DFT results

Compound	Space group	System	Functional	Remark	Result
Pt7Ge	Fm-3m	-	PBEsol	-	electronic DOS in a window of about ±0.2 eV centered on the Fermi energy 1.085 states/eV per atom; shear modulus (VRH average) 56.94 GPa; E_Hill 159.2 GPa; elastic constant C11 323.9 GPa; elastic constant C12 228.9 GPa; elastic constant C44 64.30 GPa
Co4 Nb1 Pt1	F-43m	+3% biaxial strain parallel to (001), zero out-of-plane strain	LDA	-	electronic DOS in a window of about ±0.2 eV centered on the Fermi energy 1.746 states/eV per atom; spin polarization ratio near the Fermi energy -64.01 %; largest local spin magnetic moment μ_spin 1.145 μB; MCA energy (positive for easy-axis anisotropy) 0.110 meV per atom; magneto-crystalline anisotropy energy (MAE) per volume (positive values favour an easy axis) 1.430 MJ/m³; orbital magnetic moment of the most magnetic element 0.054 μB
Ti2MoCu	Fm-3m	-	PBEsol	-	electronic DOS in a window of about ±0.2 eV centered on the Fermi energy 0.785 states/eV per atom; mean Fermi velocity ⟨v_F⟩ 3.666 10⁵ m/s
Cr1 Ir1 O6 Tl1	P312	-	r2SCAN	doubtful	electronic DOS in a window of about ±0.2 eV centered on the Fermi energy 0.319 states/eV per atom; largest local spin magnetic moment μ_spin 2.340 μB
Zr4Au	C2/m	-	vdW-DF-cx	-	electronic DOS in a window of about ±0.2 eV centered on the Fermi energy 1.118 states/eV per atom
Al1 Au1 Te4 Zn1	I-4	-	GAM	-	electronic DOS in a window of about ±0.2 eV centered on the Fermi energy 0.821 states/eV per atom
TiTaMo4	F-43m	-	r2SCAN	-	electronic DOS in a window of about ±0.2 eV centered on the Fermi energy 0.623 states/eV per atom
Al2 Ca1 Mg1 Zn2	P-3m1	-	HSE06	-	electronic DOS in a window of about ±0.2 eV centered on the Fermi energy 0.280 states/eV per atom
Co1 Cu1 S2 Y4	Amm2	-	TM	-	electronic DOS in a window of about ±0.2 eV centered on the Fermi energy 0.656 states/eV per atom
N3 Nb3 Ti1	Immm	-	PBEsol	-	electronic DOS in a window of about ±0.2 eV centered on the Fermi energy 0.464 states/eV per atom
Ag2 Cu4 Pt1	Imm2	uniaxially strained by +2.4% along [100]	PBEsol	-	electronic DOS in a window of about ±0.2 eV centered on the Fermi energy 0.311 states/eV per atom; strain-induced change in total energy 2.452 meV per atom; stress along the uniaxial loading direction (positive for tension) 2.305 GPa
1T-NbS2	P-3m1	-	r2SCAN+rVV10	-	electronic DOS in a window of about ±0.2 eV centered on the Fermi energy 0.593 states/eV per atom; mean Fermi velocity ⟨v_F⟩ 4.576 10⁵ m/s
Ca1 Ni1 O3	Pm-3m	-	MN15-L	doubtful	electronic DOS in a window of about ±0.2 eV centered on the Fermi energy 0.900 states/eV per atom; largest local spin magnetic moment μ_spin 0.515 μB
Al1 Co1 Ni1	P3m1	-	MS-B86bl	-	electronic DOS in a window of about ±0.2 eV centered on the Fermi energy 0.928 states/eV per atom; spin polarization ratio near the Fermi energy -49.94 %; largest local spin magnetic moment μ_spin 1.948 μB
NbIrAgAl	P42/mmc	-	OFR2	-	electronic DOS in a window of about ±0.2 eV centered on the Fermi energy 0.544 states/eV per atom
MgScGa6	P4/mmm	-	HSE06	-	electronic DOS in a window of about ±0.2 eV centered on the Fermi energy 0.379 states/eV per atom
PtRhNiAl3	P4mm	-	v2-sregTM	-	electronic DOS in a window of about ±0.2 eV centered on the Fermi energy 0.354 states/eV per atom
Ga1 In1 Pt1	P4/nmm	-	HSE12+SOC	-	electronic DOS in a window of about ±0.2 eV centered on the Fermi energy 0.319 states/eV per atom
FeCo3Ni2	Amm2	-	PBEsol	-	electronic DOS in a window of about ±0.2 eV centered on the Fermi energy 1.036 states/eV per atom; spin polarization ratio near the Fermi energy -60.67 %; largest local spin magnetic moment μ_spin 2.388 μB
Ni3Pt	P63/mmc	-	HSE06	-	electronic DOS in a window of about ±0.2 eV centered on the Fermi energy 0.394 states/eV per atom; spin polarization ratio near the Fermi energy -50.10 %; largest local spin magnetic moment μ_spin 1.079 μB
Mo1 O2 Si1	P3m1	4 GPa	HSE06	-	electronic DOS in a window of about ±0.2 eV centered on the Fermi energy 0.229 states/eV per atom; mean Fermi velocity ⟨v_F⟩ 8.252 10⁵ m/s
Co2VGeSi2	P4/mmm	-	MS0	doubtful	electronic DOS in a window of about ±0.2 eV centered on the Fermi energy 0.447 states/eV per atom; spin polarization ratio near the Fermi energy -27.12 %; largest local spin magnetic moment μ_spin 0.653 μB
As2 Li1 Pd1 Sr2	P-6m2	uniaxially strained by +0.5% along [010]	PBEsol	-	electronic DOS in a window of about ±0.2 eV centered on the Fermi energy 0.578 states/eV per atom; strain-induced change in total energy 0.183 meV per atom; stress along the uniaxial loading direction (positive for tension) 0.498 GPa
Fe1 Ir4 Ru1	Pmmm	-	PBEsol	-	electronic DOS in a window of about ±0.2 eV centered on the Fermi energy 1.026 states/eV per atom; spin polarization ratio near the Fermi energy -1.76 %; largest local spin magnetic moment μ_spin 2.164 μB; orbital magnetic moment of the most magnetic element 0.104 μB
Ca1 Ge1 Zn1	P6_3/mmc	-	optB86b-vdW	-	electronic DOS in a window of about ±0.2 eV centered on the Fermi energy 0.164 states/eV per atom
C5 Nb4 Ta1	I4/m	-	LDA	-	electronic DOS in a window of about ±0.2 eV centered on the Fermi energy 0.364 states/eV per atom
Hf2CN	C2/m	at 4.5 GPa	WC	-	electronic DOS in a window of about ±0.2 eV centered on the Fermi energy 0.225 states/eV per atom
Co7 W1	I4/mmm	-	r2SCAN	-	electronic DOS in a window of about ±0.2 eV centered on the Fermi energy 0.938 states/eV per atom; spin polarization ratio near the Fermi energy -43.70 %; largest local spin magnetic moment μ_spin 2.030 μB
Cu4 Ir1 Ti1	F-43m	-	r2SCAN	-	electronic DOS in a window of about ±0.2 eV centered on the Fermi energy 0.772 states/eV per atom
Ir1 La1 Pd1	Imma	biaxially strained by +4.5% in the (001) plane	HSE06	-	electronic DOS in a window of about ±0.2 eV centered on the Fermi energy 0.453 states/eV per atom; strain-induced change in total energy 25.80 meV per atom; average in-plane stress (tensile positive) 4.439 GPa
Co4 Ga1 Ni3	I4/mmm	in the Pt4Ni3Ga lattice	r2SCAN	-	electronic DOS in a window of about ±0.2 eV centered on the Fermi energy 1.046 states/eV per atom; spin polarization ratio near the Fermi energy -67.70 %; largest local spin magnetic moment μ_spin 1.950 μB
MnPd	P4/mmm	at 12 GPa	WC	not the ground state; doubtful: the average over energy may be far from the value at the Fermi level itself, and can even change the other way	electronic DOS in a window of about ±0.2 eV centered on the Fermi energy 0.491 states/eV per atom